Simulation summary

| Formula | Case | Method | Remark | Result |
|---|---|---|---|---|
| amorphous Al2O3 with 7.2 OH/nm² | reaction O-[C4H11Si]* + MoO2Cl2 → O-MoOCl2(O[C4H11Si])* at a full inhibitor layer of butylsilane (bound by SiH3(nBu) + H* → SiC4H11* + H2; 2.7 per nm²), less one molecule per cell,, supercell area of 1.11 nm² | rev-vdW-DF2//r2SCAN+rVV10 | not checked against measurements; an unconfirmed saddle; one patch of a glass that a learned potential made; the slab has a lower form; the top may be a constrained point on the way into the layer | transition-state energy relative to the separated reactants -0.03 eV; activation energy Ea referenced to the adsorbed state 0.54 eV |
| amorphous HfO2 with 6.7 OH/nm² | reaction O-H* + Hf(NO3)4 → O-Hf(NO3)3* + HNO3 at a full inhibitor layer of acetic acid (bound by AcOH + OH* → C2H3O2* + H2O; 6.7 per nm²), less one molecule per cell,, supercell area of 1.19 nm² | ωB97M-V//r2SCAN+rVV10 | not checked against measurements; a surface atom is drawn up, over an unknown barrier; from a constrained structure, not a true saddle; one patch of a glass that a learned potential made | transition-state energy relative to the separated reactants -0.57 eV; activation energy Ea referenced to the adsorbed state 1.13 eV; ΔETS, inhibited minus uninhibited surface, each at its best site 1.08 eV |